Crystal & Functional & Remark & Result \\
\hline
RbNdO₂ (0001) with an InSb (110) overlayer, fit 2 & r2SCAN+rVV10 & - & work of separation 0.276 J/m2; d_min (film–substrate) 3.65 Å; interface dipole 2.13 eV \\
KMnF₃ (100) with a LaN (100) overlayer & r2SCAN+rVV10 & - & work of separation 1.11 J/m2; d_min (film–substrate) 2.07 Å; interface dipole -0.712 eV \\
GeAsSe (001) with a K₂S (110) overlayer & r2SCAN+rVV10 & - & work of separation 0.286 J/m2; d_min (film–substrate) 3.07 Å; interface dipole -1.05 eV \\
BeS (111)B with a Nb₄O₅ (201) overlayer, fit 2 & r2SCAN+rVV10 & this method failed a lab check: work of separation & work of separation 1.71 J/m2 \\
P63/mmc PtSb(10-11) on Fm-3m MgO(100), fit 2 & r2SCAN+rVV10 & this method failed a lab check: work of separation & work of separation 0.879 J/m2 \\
ZnGa₂S₄ (100) with a BaSb₂O₆ (101̄2) overlayer & r2SCAN+rVV10 & - & work of separation 0.747 J/m2; d_min (film–substrate) 1.90 Å; interface dipole -1.23 eV \\
HgCdTe₂ (100) [zincblende (110)] with a CdCl₂ (0001) overlayer, fit 3 & r2SCAN+rVV10 & - & work of separation 0.148 J/m2; d_min (film–substrate) 3.68 Å; interface dipole -0.000785 eV \\
Pnma CaTiO3(001) on F-43m GaP(110) & r2SCAN+rVV10 & - & work of separation 1.25 J/m2; d_min (film–substrate) 1.98 Å; interface dipole -1.84 eV \\
LaGaO₃ (100) with a KMgF₃ (110) overlayer & r2SCAN+rVV10 & - & work of separation 2.18 J/m2; d_min (film–substrate) 2.00 Å; interface dipole 0.00907 eV \\
AlSb (110) with a NaBr (100) overlayer & r2SCAN+rVV10 & - & work of separation 0.289 J/m2; d_min (film–substrate) 2.58 Å; interface dipole -1.37 eV \\
PrOCl (001) with a NaBr (100) overlayer & r2SCAN+rVV10 & - & work of separation 0.491 J/m2; d_min (film–substrate) 2.68 Å; interface dipole -0.653 eV \\
Pt₂Si (101) with a WC (101̄0) overlayer & r2SCAN+rVV10 & - & work of separation 3.16 J/m2; d_min (film–substrate) 2.08 Å; contact potential difference Φ(WC) − Φ(Pt₂Si) 0.363 eV \\
Ge (111) with an Os (0001) overlayer, fit 2 & r2SCAN+rVV10 & this method failed a lab check: work of separation & work of separation 2.82 J/m2 \\
Im-3m K(100) on C2/m Ni3Sn4(100) & r2SCAN+rVV10 & - & work of separation 1.23 J/m2; d_min (film–substrate) 3.07 Å; contact potential difference Φ(K) − Φ(Ni₃Sn₄) -2.17 eV \\
4H SiC (101̄0) with a CaSnF₆ (011̄2) overlayer & r2SCAN+rVV10 & - & work of separation 2.19 J/m2; d_min (film–substrate) 1.63 Å; interface dipole 0.658 eV \\
bilayer of CdInGaS₄ & r2SCAN+rVV10 & this method failed a lab check: work of separation & work of separation 0.260 J/m2 \\